Compound, Symmetry, System, Functional, Result
C (carbon), "Fd-3m, No. 227", under uniaxial strain of +1.6% in the [001] direction, DFT (r2SCAN), frequency of the lowest Γ-point optical mode (negative values denote imaginary frequencies) 1299 cm^-1
Ta2Ag, P-3m1, -, DFT (PBEsol), Debye temperature from elastic wave velocities 238.2 K